Simulation summary

Compound	Space group	System	Theory	Remark	Result
K3GaO3	C2/m	-	an optimally tuned hybrid with spin-orbit coupling	-	calculated band gap 5.7 eV
CuPdS2	Pmna	(211) surface	DFT-r2SCAN	-	electron work function 5.4 eV
Fe5Co	Cmmm	O_i defect	DFT-r2SCAN	with a doubt in its output	O binding energy (one added atom) 1.15 eV
TiCuSi	Pnma	-	DFT-r2SCAN	-	magnetic moment per atom 0.0 μB/atom
ErCuPb	P63mc	(0001) surface plane	DFT-r2SCAN	-	surface energy γ 1.4 J/m2
InSbS3	Pnma	-	an optimally tuned hybrid with spin-orbit coupling	-	calculated band gap 2.2 eV
TlBa7(O2)8	Fmm2	-	PBE0	-	average volume per atom 17 Å³ per atom
Mg3HgTe4	P-43m	As on Te's site	the study of a defect (r²SCAN+rVV10, along one configuration coordinate)	-	full width at half-maximum (FWHM) of the defect-related PL band at 300 K 0.34 eV; Huang-Rhys factor of the defect 13.4